First-principles data

r2SCAN+rVV10 run on triclinic VSbF8 (P-1) finished: magnetic moment per atom = 0.00 μB/atom
r²SCAN run on orthorhombic TiWSn4 (F222) finished: magnetic moment per atom = 0.00 μB/atom
r2SCAN+U+rVV10 run on NiCoSnO5 (Cc) (remark: the magnetic order is undecided) finished: magnetic moment per atom = 0.00 μB/atom
r²SCAN run on orthorhombic TmSc3O6 (I212121) (remark: 4f moments left out) finished: magnetic moment per atom = 0.00 μB/atom
r2SCAN+rVV10 run on MgSb5 (C2/m) finished: magnetic moment per atom = 0.00 μB/atom
r2SCAN+rVV10 run on monoclinic Bi4Se5 (C2/m) finished: magnetic moment per atom = 0.00 μB/atom
r2SCAN+rVV10 run on rhombohedral Th2ReTe (R-3m) finished: magnetic moment per atom = 0.00 μB/atom
r2SCAN+rVV10 run on orthorhombic MoPNSe3 (Pmma) finished: magnetic moment per atom = 0.00 μB/atom
r2SCAN+U run on triclinic Fe21Al8O40 (P1) finished: magnetic moment per atom = 0.58 μB/atom
r²SCAN run on triclinic La4Zn5P (P-1) finished: magnetic moment per atom = 0.00 μB/atom
HSE run on tetragonal NbV3O4 (P4mm) finished: magnetic moment per atom = 0.00 μB/atom
r2SCAN+rVV10 run on trigonal NiTi2Te5 (P-3m1) finished: magnetic moment per atom = 0.00 μB/atom